Computed values

[PBE+D3(BJ)] SnGeSi2O8 (Imm2), at 5 GPa: calculated smallest direct gap = 2.696 eV
[PBEsol] Bi3AsS3 (R3m): calculated smallest direct gap = 1.442 eV
[MACE-MPA-0 (machine-learned potential)] SnAl2HfO6 (R3): energy of formation = -2.7 eV per atom
[PBEsol] CoCuRh4O8 (F-43m): volume = 11 Å³ per atom
[SCAN] NbWO4 (P21/c): density of states within about 0.4 eV of the Fermi level = 0.909 states/eV per atom
[PBEsol] AgKBr2 (P-3m1, trigonal): lowest optical phonon at the zone centre (negative if imaginary) = 62.55 cm⁻¹, mean electronic relative permittivity = 3.860, long-wavelength refractive index (mean over directions) = 1.965, birefringence (extraordinary less ordinary index) = -0.099
[r2SCAN] PbPt6Sb (P4/mmm, tetragonal) (remark: doubtful): density of states within about 0.2 eV of the Fermi level = 0.453 states/eV per atom
[HSE06] PbCdBr4, sheet, -0.5% biaxial strain in its plane: calculated band gap = 4.0 eV
[PBE] β-Si3N4, uniaxial ε_[0001] = +1.6%, ε_⊥ = 0: mean distance to the nearest neighbour = 1.748 Å, shortest distance from N to its first shell of neighbours = 1.746 Å, longest distance from N to its first shell of neighbours = 1.763 Å
[PBEsol] InNaCs2Cl6 (P4/mmm, tetragonal), pressurized to 8 GPa (remark: doubtful): hole mass (harmonic mean over directions) = 1.511 m_e
[GLLB-SC] ordered CdBiS2I0.5Br0.5 (Cm, monoclinic), (001) biaxial strain, ε = +3.6%: hole mass (harmonic mean over directions) = 1.274 m_e
[LDA] CoP (P63/mmc): energy of formation = -0.7 eV per atom [measured: CoP (Pnma): formation enthalpy = -35 kcal/mol (298 K)]
[PET-OMAD-S (machine-learned potential)] Hf5CN4 (R-3m, rhombohedral), (0001) biaxial strain, ε = -1.2%: energy relative to the unstrained cell = 4.913 meV/atom, mean in-plane stress, positive in tension = -5.702 GPa
[PBE] Co8Ta3Ti (P3m1, trigonal) (remark: doubtful: it includes the strain energy of another functional's geometry): energy of formation = -0.2 eV per atom
[PBE] Ga2BP3 (Cc, monoclinic): mean electron mass = 0.29 electron masses
[PBE] ordered ZrMoSe1.5Te2.5 (P3m1, trigonal): density of states within about 0.4 eV of the Fermi level = 0.438 states/eV per atom